Simulation summary

| Compound | Case | Functional | Remark | Result |
|---|---|---|---|---|
| hydrogen-passivated silicon (111) surface | reaction Ga(CH3)3(g) + H* → Ga(CH3)2* + CH4(g) (exchange with a surface group; the two bonds swap partners) at a surface Si atom, 1.15 nm² slab cell | transition-state theory on rev-vdW-DF2//r2SCAN+rVV10 | not checked against measurements | log10 r (r in s⁻¹ per free site), from the gas phase at 1 Torr and 400 °C -6.1; log10 r (r in s⁻¹ per free site), from the gas phase at 1 Torr and 600 °C -4.6; log10 r (r in s⁻¹ per free site), from the gas phase at 1 Torr and 800 °C -3.7; log10 r (r in s⁻¹ per free site), from the gas phase at 1 Torr and 1000 °C -3.0; common logarithm of the rate constant in s⁻¹ for the adsorbed reactant to cross the barrier at 400 °C 3.3; common logarithm of the rate constant in s⁻¹ for the adsorbed reactant to cross the barrier at 600 °C 5.3 |
| α-cristobalite SiO2(101) with 4.9 single silanols per nm² | reaction O-SiH3* + MeNH2 → O-SiH2(NHMe)* + H2 (co-reactant's ligand exchange; following O-H* + SiH3(NiPr2) → O-SiH3* + HNiPr2; the grafted Si is bonded to one O of the surface), 1.63 nm² cell | transition-state theory on HSE06-D3(BJ)//r2SCAN+rVV10 | r2SCAN+rVV10 missed its lab check on barriers; a higher saddle may lie on the way | log10 of the barrier-crossing rate in s⁻¹ per vacant site from the gas phase at 100 °C and 1 Torr -6.3; log10 of the barrier-crossing rate in s⁻¹ per vacant site from the gas phase at 200 °C and 1 Torr -5.1; log10 of the barrier-crossing rate in s⁻¹ per vacant site from the gas phase at 300 °C and 1 Torr -4.4; log10 of the barrier-crossing rate in s⁻¹ per vacant site from the gas phase at 400 °C and 1 Torr -3.8; lg(k/s⁻¹) for passage over the barrier from the adsorbed state at 100 °C -6.1; lg(k/s⁻¹) for passage over the barrier from the adsorbed state at 200 °C -2.7 |
| otherwise H-covered Ge(110) | reaction C2H4(g) → C2H4* (addition to dangling bonds; one C atom bonds to each site) at two top atoms that face each other across a trough (bare Ge and bare Ge), 1.36 nm² cell | transition-state theory on RPBE//r2SCAN+rVV10 | r2SCAN+rVV10 missed its lab check on barriers | log10 r (r in s⁻¹ per free site), from the gas phase at 1 Torr and 300 °C 0.2; log10 r (r in s⁻¹ per free site), from the gas phase at 1 Torr and 400 °C 0.5; log10 r (r in s⁻¹ per free site), from the gas phase at 1 Torr and 500 °C 0.7 |